First-principles data

When a 2D sheet of CuZnAsBr is calculated with PBEsol+SOC, the density of states within about 0.2 eV of the Fermi level is 0.241 states/eV per atom.

When AuCu3In4 [P2/m] is calculated with PW91, the density of states within about 0.2 eV of the Fermi level is 0.436 states/eV per atom.

When intermetallic NbRu2Al [P4/mmm] (+6.75% shear strain between [110] and [001]) is calculated with GGA-PBE, the density of states within about 0.2 eV of the Fermi level is 0.327 states/eV per atom and the mean Fermi velocity is 4.271 10⁵ m/s.

We ran rev-vdW-DF2 on GaBNP [P3m1] (at 1.5 GPa) and found that its density of states within about 0.2 eV of the Fermi level is 0.151 states/eV per atom and its mean Fermi velocity is 12.04 10⁵ m/s.

We ran RPBE on CoNiSi2 (cobalt nickel silicide) [Pmn2_1] and found that its density of states within about 0.2 eV of the Fermi level is 0.355 states/eV per atom.

When HfVNb2N4 [P2/m] (+1.6% biaxial strain in the (100) plane, other dimensions held) is calculated with LDA, the density of states within about 0.2 eV of the Fermi level is 0.568 states/eV per atom, the energy relative to the unstrained cell is 11.15 meV/atom and the mean in-plane stress, positive in tension is 11.03 GPa.

When Hf2CSi [R-3m] is calculated with GGA-PBEsol, the density of states within about 0.2 eV of the Fermi level is 0.361 states/eV per atom and the mean Fermi velocity is 5.796 10⁵ m/s.

When ThCr2Si2-type BaRh2As2 is calculated with r²SCAN, the density of states within about 0.2 eV of the Fermi level is 0.655 states/eV per atom.

When GaAlO3 [Pm-3m] (on the lattice of InAlO3) is calculated with r²SCAN, the density of states within about 0.2 eV of the Fermi level is 0.377 states/eV per atom, the shear modulus (Hill average) is 67.28 GPa, the Young's modulus (Hill average) is 177.8 GPa, the elastic constant C11 is 253.8 GPa, the elastic constant C12 is 122.0 GPa and the elastic constant C44 is 68.22 GPa.

When TiTaSi2 (titanium tantalum silicide) [Immm] (+3% biaxial strain in the (010) plane) is calculated with GGA-PBE, the density of states within about 0.2 eV of the Fermi level is 0.578 states/eV per atom, the mean Fermi velocity is 5.230 10⁵ m/s, the energy relative to the unstrained cell is 26.68 meV/atom and the mean in-plane stress, positive in tension is 8.336 GPa.

When HfCrC (hafnium chromium carbide) [P3m1] is calculated with r²SCAN, the density of states within about 0.2 eV of the Fermi level is 0.550 states/eV per atom, the mean Fermi velocity is 3.003 10⁵ m/s, the spin polarisation near the Fermi level is -23.77 % and the largest spin moment on one atom is 1.915 μB.

When alpha-Ti [P6_3/mmc] is calculated with LDA, the density of states within about 0.2 eV of the Fermi level is 1.056 states/eV per atom.

When Te [Pm-3m] is calculated with LDA, the density of states within about 0.2 eV of the Fermi level is 0.597 states/eV per atom and the mean Fermi velocity is 15.18 10⁵ m/s.

When intermetallic FeCoMnNi [Pmmm] (+1% uniaxial strain along [100]) is calculated with GGA-PBEsol, the density of states within about 0.2 eV of the Fermi level is 1.405 states/eV per atom, the mean Fermi velocity is 2.517 10⁵ m/s, the spin polarisation near the Fermi level is 37.71 %, the largest spin moment on one atom is 1.648 μB, the energy relative to the unstrained cell is 0.688 meV/atom and the uniaxial stress, positive in tension is 2.017 GPa.

We ran LDA on PdNiGe2 (palladium nickel germanide) [P2_1/m] (-0.75% uniaxial strain along [010]) and found that its density of states within about 0.2 eV of the Fermi level is 0.353 states/eV per atom.

We ran WC on MoW2NbC4 (molybdenum tungsten niobium carbide) [Pmm2] (on the lattice of CrW2NbC4) and found that its density of states within about 0.2 eV of the Fermi level is 0.347 states/eV per atom.

We ran LDA on intermetallic MnFe3Pt2Pd2 [Pmmm] and found that its density of states within about 0.2 eV of the Fermi level is 1.222 states/eV per atom, its spin polarisation near the Fermi level is -34.65 % and its largest spin moment on one atom is 3.056 μB.

We ran WC on Ag2Cu3InSn2 [Pm] (at 1.5 GPa) and found that its density of states within about 0.2 eV of the Fermi level is 0.340 states/eV per atom.

When intermetallic NdLa [R-3m] (+0.75% biaxial strain in the (0001) plane) is calculated with GGA-PBE, the density of states within about 0.2 eV of the Fermi level is 2.801 states/eV per atom, the mean Fermi velocity is 1.952 10⁵ m/s, the spin polarisation near the Fermi level is 50.06 %, the largest spin moment on one atom is 3.290 μB, the energy relative to the unstrained cell is 0.489 meV/atom and the mean in-plane stress, positive in tension is 0.371 GPa.

When intermetallic HfAuGa [P-6m2] (+4.5% biaxial strain in the (0001) plane) is calculated with vdW-DF-C09 (remark: doubtful), the density of states within about 0.2 eV of the Fermi level is 0.492 states/eV per atom, the energy relative to the unstrained cell is 62.79 meV/atom and the mean in-plane stress, positive in tension is 11.39 GPa.

When intermetallic Fe2Ni [Cmme] is calculated with GGA-PBEsol, the density of states within about 0.2 eV of the Fermi level is 1.076 states/eV per atom, the spin polarisation near the Fermi level is 1.18 % and the largest spin moment on one atom is 2.364 μB.

When AuTlAsCl [P3m1] (at 1 GPa) is calculated with optB88-vdW, the density of states within about 0.2 eV of the Fermi level is 0.600 states/eV per atom.

We ran LDA on Ba2ZrTaO6 (barium zirconium tantalum oxide) [P4/mmm] and found that its density of states within about 0.2 eV of the Fermi level is 0.216 states/eV per atom.

We ran GGA-PBE on intermetallic Fe3Al [Pm-3m] (at 12 GPa) and found that its density of states within about 0.2 eV of the Fermi level is 0.627 states/eV per atom, its mean Fermi velocity is 2.833 10⁵ m/s, its spin polarisation near the Fermi level is -10.33 %, its largest spin moment on one atom is 2.255 μB and its enthalpy relative to the Fm-3m structure is 22.18 meV/atom. In experiments on Fe3Al (bcc, CsCl superlattice) at ambient pressure, the ordered moment is 1.46 μB (for Fe, Fe I site).

We ran GGA-PBEsol on RuNiGe4 [R-3m] (+1% uniaxial strain along [11-20]) and found that its density of states within about 0.2 eV of the Fermi level is 0.490 states/eV per atom, its energy relative to the unstrained cell is 0.243 meV/atom and its uniaxial stress, positive in tension is 0.577 GPa.

When RuTiCN [P63mc] (at 4 GPa) is calculated with WC, the density of states within about 0.2 eV of the Fermi level is 0.445 states/eV per atom.

We ran GGA-PBE on TaNb2P3 (tantalum niobium phosphide) [P-3m1] and found that its density of states within about 0.2 eV of the Fermi level is 0.728 states/eV per atom.

When L21 TiZr2Al (on the lattice of HfZr2Al) is calculated with LDA, the density of states within about 0.2 eV of the Fermi level is 1.447 states/eV per atom, the mean Fermi velocity is 1.839 10⁵ m/s, the spin polarisation near the Fermi level is 14.13 % and the largest spin moment on one atom is 0.656 μB.

We ran GGA-PBE on CuFeP [P-62m] (at 2 GPa) and found that its density of states within about 0.2 eV of the Fermi level is 0.513 states/eV per atom, its spin polarisation near the Fermi level is 8.85 % and its largest spin moment on one atom is 1.894 μB.

When Sn2Ge5Pb [R3m] is calculated with GGA-PBEsol, the density of states within about 0.2 eV of the Fermi level is 0.178 states/eV per atom.

We ran GGA-PBE on ZnGeNAs [P3m1] and found that its density of states within about 0.2 eV of the Fermi level is 0.537 states/eV per atom.

When WSiC2 [P6_3mc] is calculated with GGA-PBEsol, the density of states within about 0.2 eV of the Fermi level is 0.458 states/eV per atom.